Computed values

compound & system & functional & remark & result \\
\hline
Ruddlesden-Popper form of Ca3Hf2O7 & (001) film at -2% biaxial strain, space group Cmc21 & DFT-PBEsol & not checked against measurements & deformation energy vs. the unstressed lattice 145.1 meV per formula unit; average in-plane normal stress (positive in tension) -5.9 GPa \\
(Al, Ta) co-doped rutile TiO2 with 1 Al and 1 Ta on Ti sites in 8 formula units & film orientation: (110), biaxial strain: 0%, space group: Cm, configuration: lowest in energy found & DFT-PBEsol & not checked against measurements; for one orientation of the dopants & deformation energy vs. the unstressed lattice 0.0 meV per formula unit; average in-plane normal stress (positive in tension) 0.0 GPa \\
rutile TiO2 & (111) film clamped to the lattice of RhO2, space group C2/m & DFT (LDA) & not checked against measurements; its symmetry isn't settled & deformation energy vs. the unstressed lattice 31.4 meV per formula unit; average in-plane normal stress (positive in tension) -5.4 GPa; in-plane strain imposed via the basal lattice parameter (positive = tensile) -2.71 %; in-plane epitaxial strain applied through c (positive for tension) 4.85 % \\
oxygen-deficient Al-doped rutile TiO2 (2 Ti-site Al and 1 O vacancy in 16 f.u.) & most stable structure found, monoclinic Cm, (101) film epitaxially constrained to IrO2 & r2SCAN+rVV10 & not checked against measurements; the rutile cell can't hold a distortion that may lower it; functionals give different space groups; for one orientation of the dopants & deformation energy vs. the unstressed lattice 6.0 meV per formula unit; average in-plane normal stress (positive in tension) -1.7 GPa; in-plane strain imposed via the basal lattice parameter (positive = tensile) -2.07 %; in-plane epitaxial strain applied through c (positive for tension) 7.48 % \\